Task: estimate the DFT-PBEsol result for ZrWC2 (P-6m2, hexagonal).
Answer: density of electronic states g(E) within roughly 0.2 eV on either side of the Fermi level 0.180 states/eV per atom, average Fermi velocity 5.017 10⁵ m/s, Hill-averaged shear modulus GH 157.8 GPa, Hill Young's modulus EH 404.3 GPa, c11 550.4 GPa and c12 194.4 GPa

Task: estimate the DFT-PBEsol result for B2 CoAl (Pm-3m) (at 15 GPa).
Answer: density of electronic states g(E) within roughly 0.2 eV on either side of the Fermi level 0.361 states/eV per atom, average Fermi velocity 3.520 10⁵ m/s, unscreened plasma energy averaged over polarisation directions 4.204 eV and (ρλ)_avg over directions 16.49 10⁻¹⁶ Ω m²

Q: What does BLYP give for NbMoN2 (P63/mmc, hexagonal)?
A: The density of electronic states g(E) within roughly 0.2 eV on either side of the Fermi level is 0.314 states/eV per atom.

Task: estimate the DFT (LDA) result for WRe (Pm-3m, cubic).
Answer: density of electronic states g(E) within roughly 0.2 eV on either side of the Fermi level 0.864 states/eV per atom